DFT results

formula & space group & theory & result & expt. \\
\hline
zinc-blende SiGe & F-43m & HSE06@PBE & calculated widest DOS gap near the Fermi level E$_{F}$ 1.199 eV; calculated HOMO-LUMO gap 1.199 eV & Si0.5Ge0.5 (alloy, amorphous): optical gap = 1.45 eV (film, hydrogenated a-Si,Ge:H, about 50 at.% Ge, glow discharge, Tauc plot) \\
Al1 In1 O3 & #9 & MACE-MPA-0 (machine-learned potential) & volume per atom 15.5 Å^3/atom & - \\
SiAsPO7 & P21 & MACE-MPA-0 (machine-learned potential) & volume per atom 10.5 Å^3/atom & - \\
TiTaAl4 & P2/m & PBE & D(E) averaged from about 0.4 eV below to about 0.4 eV above E$_{F}$ 0.419 states/eV per atom & - \\